First-principles data

| Formula | Symmetry | System | Functional | Result |
|---|---|---|---|---|
| nickel disilicide (NiSi₂) | - | loosely packed step along the [112̄] direction on the (111) facet, fluorite structure, unreconstructed, terrace ending in a whole Si-Ni-Si layer, one layer high, from the vicinal (597) surface with terraces 13.3 Å wide, third lowest-energy edge termination in PBEsol at midway chemical potentials, whose least coordinated atom is Ni with 4 neighbours, with 1 fewer Si atom per period than the crystal and its terraces would have | DFT-PBEsol | reduction in step energy per period due to relaxation 366 meV; number of extra broken bonds per step period relative to the terraces (2.80 Å cutoff) 4; step-edge repeat length 6.60 Å; ledge height 3.11 Å |
| cubic cobalt (Co) | Fm3̄m | loosely packed step along the [112̄] direction on the (111) facet, unreconstructed, one layer high, from the vicinal (243) surface with terraces 7.3 Å wide | DFT-PBEsol | reduction in step energy per period due to relaxation 63 meV; number of extra broken bonds per step period relative to the terraces (2.94 Å cutoff) 4; step-edge repeat length 4.24 Å; ledge height 2.00 Å |